Calculated properties

Task: estimate the rev-vdW-DF2 result for an ordered monolayer of C6H6O (R-OH → RO* + H*, R = phenyl, H* on a surface anion) on bare tetragonal SrTiO3(001), SrO-ended (remark: not checked against measurements; a small difference, which magnifies errors).
Answer: energy change per molecule added on taking the packing density from 2.20 to 3.30 per nm² (negative if energy is released) -1.5 eV and energy change per molecule added on taking the packing density from 3.30 to 4.95 per nm² (negative if energy is released) -1.2 eV

Task: estimate the r2SCAN molecular dynamics result for the recoil ejection of SiHO from the surface of Si0.5Ge0.5(100)-(2×1) with one H on each dimer atom, then O added at 1.6 per nm² (outward-normal kick to the whole SiHO group incl. shared ligands, 2 Si-Ge and 1 O-Si bonds to the surface, Si 1.36 Å below the highest atom, 1.22 nm² cell, 0 K) (remark: not checked against measurements; a weaker kick sends it skimming sideways, and might free it in the end; the threshold for a recoil of one of its atoms alone could be quite different).
Answer: min. recoil energy required for ejection 10.0 eV and threshold recoil energy as a multiple of the removal energy without relaxation 1.34

Q: What does HISS give for O interstitial near the amorphous HfO2/amorphous In3GaZn2O8 interface (in a-In3GaZn2O8, 4.3 Å from interface 2, bonded to 2 In + 2 Zn for q = +2 and 3 In + 1 Zn for q = -2) (remark: one site in one model; a metastable level in HSE06; the defect moves or rebonds away from this site; the same calculation in HSE06 missed its lab check)?
A: The +1/0 CTL referenced to the VBM of amorphous In3GaZn2O8 is 1.84 eV.

Task: estimate the r2SCAN molecular dynamics result for the Al knock-on in aluminum antimonide (AlSb) (F-43m, no. 216) (PKA bonded to 4 Sb, 144-atom supercell, T = 0 K, recoil about 3° off [111] and 3° from the direction to a bonded neighbor, impact parameter 0.1 Å with the Sb atom 2.7 Å ahead) (remark: not checked against measurements; from the kinematics of one head-on collision with a free atom).
Answer: minimum xenon ion kinetic energy to reach the recoil threshold for any stable defect 22.1 eV and minimum incident electron energy to transfer the threshold displacement energy (any surviving defect) 136 keV

Task: estimate the B3LYP-D4/C-PCM result for hydrolysis of the Ge–Si bond in the SiGe cluster model Ge(SiH3)(OH)F-SiH3 by H2O in aqueous solution (associative route in pure H₂O, 3 explicit waters in addition to the reactants) (remark: this method missed its lab check; ωB97M-V's barriers for Ge and SiGe are far above those from measured etch rates).
Answer: ΔG at 25 °C from the lower to the upper of the two points defining the ωB97M-V barrier 169.6 kJ mol⁻¹

Task: estimate the DD-RSH-CAM result for B(i) in Ga7AlAs8 (F-43m, no. 216) (ordered alloy) (remark: a lower state may be missing; a charge may not be stable; this method missed its lab check on levels).
Answer: ZPL energy for hole capture by the 0 charge state 1.18 eV and Franck–Condon shift for hole capture at charge 0 0.72 eV

Task: estimate the PBEsol result for the band of the Si-N stretch of NH2 bonded to Hf and Si (mixed with the motion of the slab's own bonds; symmetric Si-N stretch of N bonded to Hf and two Si; 5 modes per cell) at the reacting site after the step N-HfCl2(NH2)* + NH3 → N-HfCl(NH2)2* + HCl (earlier: HfCl4 binds at N-H and loses Cl as HCl, then NH3 replaces the grafted group's Cl with NH2, releasing HCl) on β-Si3N4(0001) covered with NH2 (6.0 nm⁻²) and NH (6.0 nm⁻²) (1.5 nm² per periodic cell) (remark: not checked against measurements; the product may have lower forms; less sure, as it couples to atoms that were held; rough, from few k-points).
Answer: integrated IR absorption intensity per cell, summed over both in-plane polarisations 1100 km/mol

Task: estimate the harmonic transition-state theory on optB88-vdW//rev-vdW-DF2 result for the decomposition of WCl5* to WCl4* + Cl* over silicon-terminated tetragonal WSi2(112) with preadsorbed tungsten (18.5 atoms/nm²) (slab cell with a surface area of 1.24 nm²) (remark: the same calculation in rev-vdW-DF2 missed its lab check on clean surfaces' barriers; an adsorbed state may be short-lived; it may split as it lands; the layer is metastable; the saddle is mainly another motion than the bond's breaking; may be too fast, as any rise to the separated fragments isn't counted; further bonds break past the saddle).
Answer: log10 of the rate constant of the forward reaction in s⁻¹ at 200 °C 11.9, log10 of the rate constant of the forward reaction in s⁻¹ at 300 °C 12.1 and log10 of the rate constant of the forward reaction in s⁻¹ at 400 °C 12.2

Q: What does PBEsol give for (La, P)-codoped t-HfO2 (P42/nmc) with dopants on 3.12% and 3.12% of cation sites, respectively (zero pressure, one Hf30LaPO64 SQS) (remark: not checked against measurements; the tetragonal cell is distorted, and is tetragonal only on average)?
A: The smallest pseudocubic lattice constant is 5.068 angstrom, the intermediate pseudocubic lattice parameter is 5.074 angstrom and the longest pseudocubic lattice parameter is 5.186 angstrom.

Q: What does PBEsol ΔSCF on r2SCAN+rVV10 geometries give for a C atom (bonded to 2 H and 2 C; C-C 1.52 Å) of intact adsorbed BuNH2 on bare (110)-oriented tungsten surface (surface concentration Γ = 0.88 nm⁻²) (remark: its lab check passed, but had no case like this)?
A: The C 1s BE (vs. EF, one-point calibration to experiment) is 285.01 eV.

Task: estimate the r2SCAN+rVV10 result for the etch step *OH + *OH → *O + H2O(g) (H2O forming from OH and a neighbouring OH; once the site has reacted with 2 HF) on clean monoclinic HfO2(-111) surface (1.31 nm² slab cell) (remark: not checked against measurements; the initial surface may have a lower form; the reference surface relaxed to a lower form).
Answer: ΔE_rxn before desorption of the products 1.22 eV

Task: estimate the r²SCAN result for the recoil ejection of MgF from the surface of (100) surface of MgO, initially bare, where 11.4 O per nm² are each replaced by 2 F (MgF with its shared ligands kicked outward normal to the surface, its Mg bonded to 4 surface F atoms and its F atoms making 1 bonds to surface Mg, Mg 0.45 Å under the uppermost atom, 1.41 nm², 0 K).
Answer: average QTAIM charge of the Mg atoms directly bonded to it before the impulse 1.70 e